{"formula": "α-cristobalite SiO2(101) with a surface Si-H density of 4.9 nm⁻²", "case": "reaction Ru(tmm)(CO)3 → Ru(tmm)(CO)2* + CO (Ru(tmm)(CO)3 = tricarbonyl(trimethylenemethane)ruthenium), 1.63 nm² cell", "xc": "r²SCAN+rVV10", "lower bound for the imaginary normal-mode frequency of the first-order saddle point [cm^-1]": 61, "ΔZPE‡ relative to the separated reactants [eV]": -0.05}